A (010) slab of orthorhombic CuGe2As3 (Imm2, No. 44) (slab thickness = 5.9 Å) was studied in HSE06, where its density of states within about 0.2 eV of the Fermi level equals 0.182 states/eV per atom.
trigonal intermetallic Mg3Pd4Al2 (P-3m1, No. 164) was studied in OFR2, where its density of states within about 0.2 eV of the Fermi level equals 0.374 states/eV per atom.
Within HSE06, a (110)-oriented slab of intermetallic Sr3MgIn2 (with a thickness of about 9 Å) is found to have a density of states within about 0.2 eV of the Fermi level of 0.803 states/eV per atom.
Within mBEEF, a (001) slab of tetragonal Ba4InO (barium indium oxide) (I41/a, No. 88) (slab thickness = 18.0 Å) is found to have a density of states within about 0.2 eV of the Fermi level of 1.012 states/eV per atom.
A (110) slab of tetragonal intermetallic Ta3Mo2Fe (P4/mmm, No. 123) (slab thickness = 6.7 Å) was studied in r2SCAN, where its density of states within about 0.2 eV of the Fermi level equals 0.926 states/eV per atom and its spin polarisation near the Fermi level equals -5.43 %.
Within r2SCAN, a (110) slab of cubic intermetallic HfTiMoNi (F-43m, No. 216) (slab thickness = 6.6 Å) is found to have a density of states within about 0.2 eV of the Fermi level of 0.919 states/eV per atom.
rhombohedral intermetallic TaMo6 (R-3, No. 148) was studied in OFR2, where its density of states within about 0.2 eV of the Fermi level equals 0.515 states/eV per atom.
A (100) slab of tetragonal intermetallic ZrTiCu (P4/nmm, No. 129) (slab thickness = 6.1 Å) was studied in PBEsol, where its density of states within about 0.2 eV of the Fermi level equals 1.367 states/eV per atom.